{"formula": "Mg2Zn3S2O3", "sg": "P1", "xc": "PBEsol", "polycrystalline longitudinal elastic wave velocity vl [km s⁻¹]": 5.987, "polycrystalline transverse sound velocity [km s⁻¹]": 2.839, "Debye temperature ΘD from the average sound velocity [K]": 388.2}
{"formula": "Ra₃BaF₈", "sg": "Pm3̄m, no. 221", "xc": "HISS", "polycrystalline longitudinal elastic wave velocity vl [km s⁻¹]": 3.760, "polycrystalline transverse sound velocity [km s⁻¹]": 1.963, "Debye temperature ΘD from the average sound velocity [K]": 236.3}
{"formula": "TiMn₂S₄", "sg": "C2/m, no. 12", "xc": "PBEsol", "polycrystalline longitudinal elastic wave velocity vl [km s⁻¹]": 6.036, "polycrystalline transverse sound velocity [km s⁻¹]": 3.686, "Debye temperature ΘD from the average sound velocity [K]": 489.6}
{"formula": "Na₆TeSeH₂", "sg": "Fm3̄m, no. 225", "xc": "PBEsol+D3(BJ)", "polycrystalline longitudinal elastic wave velocity vl [km s⁻¹]": 4.537, "polycrystalline transverse sound velocity [km s⁻¹]": 2.805, "Debye temperature ΘD from the average sound velocity [K]": 349.6}
{"formula": "Mn₂TiSb", "sg": "Fm3̄m, no. 225", "xc": "PET-OMat-S (machine-learned potential)", "polycrystalline longitudinal elastic wave velocity vl [km s⁻¹]": 5.971, "polycrystalline transverse sound velocity [km s⁻¹]": 3.253, "Debye temperature ΘD from the average sound velocity [K]": 447.4}
{"formula": "Hg₃Mg₂CaO₆", "sg": "C2/m, no. 12", "xc": "PBEsol", "polycrystalline longitudinal elastic wave velocity vl [km s⁻¹]": 4.084, "polycrystalline transverse sound velocity [km s⁻¹]": 1.849, "Debye temperature ΘD from the average sound velocity [K]": 255.0}
{"formula": "Cs4Au2Cu2TeSe2S", "sg": "P1", "xc": "PBEsol", "remark": "doubtful: it relaxed to a cell whose proportions differ from the given one's by over 8%", "polycrystalline longitudinal elastic wave velocity vl [km s⁻¹]": 2.113, "polycrystalline transverse sound velocity [km s⁻¹]": 1.058, "Debye temperature ΘD from the average sound velocity [K]": 105.6}
{"formula": "NiPt5Al2", "sg": "I4/mmm", "xc": "r2SCAN", "polycrystalline longitudinal elastic wave velocity vl [km s⁻¹]": 4.901, "polycrystalline transverse sound velocity [km s⁻¹]": 2.614, "Debye temperature ΘD from the average sound velocity [K]": 358.9}
{"formula": "AlGaMn", "sg": "Amm2, no. 38", "xc": "PBEsol", "polycrystalline longitudinal elastic wave velocity vl [km s⁻¹]": 6.279, "polycrystalline transverse sound velocity [km s⁻¹]": 3.745, "Debye temperature ΘD from the average sound velocity [K]": 496.1}
{"formula": "TaTcIrAl", "sg": "F-43m", "xc": "PET-OMat-S (machine-learned potential)", "polycrystalline longitudinal elastic wave velocity vl [km s⁻¹]": 5.461, "polycrystalline transverse sound velocity [km s⁻¹]": 3.012, "Debye temperature ΘD from the average sound velocity [K]": 404.3}
{"formula": "IrCa₆Sr₂", "sg": "Fm3̄m, no. 225", "xc": "PBEsol", "polycrystalline longitudinal elastic wave velocity vl [km s⁻¹]": 3.160, "polycrystalline transverse sound velocity [km s⁻¹]": 1.742, "Debye temperature ΘD from the average sound velocity [K]": 169.9}
{"formula": "ordered In₀.₇₅Al₀.₂₅Sb₀.₂₅P₀.₅As₀.₂₅", "sg": "Ima2, no. 46", "xc": "PET-OMAD-S+D3(BJ) (machine-learned potential)", "polycrystalline longitudinal elastic wave velocity vl [km s⁻¹]": 4.388, "polycrystalline transverse sound velocity [km s⁻¹]": 2.261, "Debye temperature ΘD from the average sound velocity [K]": 254.4}